First-principles data

La12In3Ga [P4/mmm] was studied in r2SCAN meta-GGA, where its field gradient Vzz (Ga) equals -1.03 ×10²¹ V/m², its field gradient's asymmetry (Ga) equals 0.00, its quadrupole coupling size (Ga) equals 4.25 MHz and its highest NQR line (Ga) equals 2.12 MHz.
Cu3Au-type InZr3 was studied in r2SCAN meta-GGA, where its field gradient Vzz (Zr) equals -1.96 ×10²¹ V/m², its field gradient's asymmetry (Zr) equals 0.00, its quadrupole coupling size (Zr) equals 8.32 MHz, its highest NQR line (Zr) equals 2.50 MHz and its field gradient Vzz (In) equals 0.00 ×10²¹ V/m².